Simulation summary

Within PBE, TaBiO₄ in #115 is found to have a ΔEf of -1.97 eV/atom.